Task: estimate the PBEsol+DMFT result for TaMoCuPt (Pmmm, no. 47).
Answer: largest paramagnetic-state d-shell local moment at long times 0.267 Bohr magnetons, largest instantaneous d-shell magnetic moment 1.765 Bohr magnetons and ratio of the quasiparticle effective mass to the band mass 1.124

Task: estimate the Stillinger-Weber (force field) result for ZnS (P3m1, no. 156) (+1% isotropic strain within the (10-10) plane).
Answer: strain energy 1.137 meV/atom and half-trace of the in-plane stress tensor (compression negative) 0.901 GPa